Simulation summary

Ti$_{4}$NbMoSi$_{2}$ [#6] by r2SCAN → average nearest-neighbor distance around Nb (CN = 14) 2.892 angstrom, average nearest-neighbor distance around Ti (CN = 14) 2.895 angstrom